Ru(0001), with a full layer of H in fcc hollows, Si atom (in a molecule with no bond to the surface; bonded to 2 N and 2 C) of intact adsorbed SiMe2(NMe2)2, coverage 0.99 per nm²; r²SCAN ΔSCF on r²SCAN+rVV10 geometries (remark: not checked against measurements; at best metastable, as a reacted form is lower); initial-state part of the Si 2p3/2 shift (relative to Si bonded to 2 N and 2 C in gaseous SiMe2(NMe2)2, after adding the adsorbate-free surface's work function) 1.15 eV